Compound & Space group & Functional & Total magnetic moment per atom [μ_B/atom] \\
\hline
K2CN2 (dipotassium cyanamide) & P21, #4 & r2SCAN meta-GGA & 0.00 \\
AlPS4 (aluminium thiophosphate) & P222, #16 & optB86b-vdW & 0.00 \\
CaHfRu6B4 & Pmmm, #47 & r2SCAN meta-GGA & 0.00 \\
CaCoSn3 & Pm-3m, #221 & r2SCAN meta-GGA & 0.16 \\
Li3NbO4 (trilithium niobate) & C2, #5 & PBE0 & 0.00 \\
La3Zn2Sb3O14 & R-3m & r2SCAN meta-GGA & 0.00 \\
AgBi(IO3)4 & Cc, #9 & r²SCAN+rVV10 & 0.00 \\
Au2TlP2 & Cmcm, #63 & r²SCAN+rVV10 & 0.00 \\
Cr2Be3B & P63/mmc, #194 & DFT (PBEsol) & 0.00 \\
RbLiBr2 & Cmc21 & r2SCAN meta-GGA & 0.00 \\
Ca2TiO4 & Pbca, #61 & r2SCAN meta-GGA & 0.00 \\
RbHgGeF6 & P-1, #2 & HSE06 hybrid DFT & 0.00 \\